DFT results

formula	symmetry	system	functional	remark	result
Fe2Co2PtNi3	P4mm, No. 99	-2% axial strain in the [001] direction	PBE	-	lattice constant a 3.656 Å; lattice constant c 7.029 Å; density 10.61 g/cm³; mean distance to the nearest neighbour 2.495 Å; shortest distance from Fe to its first shell of neighbours 2.463 Å; longest distance from Fe to its first shell of neighbours 2.625 Å
NbTa2Si6	C222	-	r²SCAN+rVV10	doubtful: it includes the strain energy of another functional's geometry	formation energy -0.5 eV/atom
thortveitite-type yttrium disilicate	-	-	HSE06	-	calculated band gap 6.5 eV
NbWS2Se2	P3m1, No. 156	(0001)-plane biaxial strain: -1.6%	PBE+D3(BJ)	-	calculated band gap 0.0 eV
ordered Ge0.75Si0.25	P3m1, No. 156	-	PET-OMAD-S (machine-learned potential)	-	volume 22 Å³/atom
GdYP2	R-3m, No. 166	-	r2SCAN	-	magnetic moment 1.7 μB/atom
InGa	I-4m2	-	PBE	-	density of states within about 0.2 eV of the Fermi level 0.514 states/eV per atom; mean Fermi velocity 12.77 10⁵ m/s
Zn5Se2Te3	R3m	-	PBE	-	hole mass (harmonic mean over directions) 0.187 m_e